First-principles data

We ran ωB97X-D3(BJ) on gaseous LaCl3(OMe2)⁻ (doublet, anion of: trichloro(dimethyl ether)lanthanum) and found that its minimum La–Cl distance between central atom and ligand is 2.677 angstrom, its center-to-ligand d_max(La–Cl) is 2.709 angstrom, its La–O distance is 2.687 angstrom, its minimum bond angle θ(Cl–La–Cl) is 106 deg, its largest chlorine–lanthanum–chlorine bond angle is 121 deg and its smallest ∠(Cl–La–O) is 75 deg.
When gaseous LaCl3(NCMe)⁺ (doublet, cation of: (acetonitrile)trichlorolanthanum) is calculated with ωB97X-D3(BJ), the minimum La–Cl distance between central atom and ligand is 2.532 angstrom, the center-to-ligand d_max(La–Cl) is 2.703 angstrom, the La–N distance is 2.578 angstrom, the minimum bond angle θ(Cl–La–Cl) is 58 deg, the largest chlorine–lanthanum–chlorine bond angle is 119 deg and the smallest ∠(Cl–La–N) is 112 deg.